{"formula": "SnGe", "sg": "P6₃mc", "xc": "GFN1-xTB (tight binding)", "E − E(I-4m2) [meV per atom]": 152.8}
{"formula": "wurtzite SiGe", "xc": "rVV10", "remark": "doubtful: it includes the strain energy of another functional's geometry", "E − E(I-4m2) [meV per atom]": -367.5}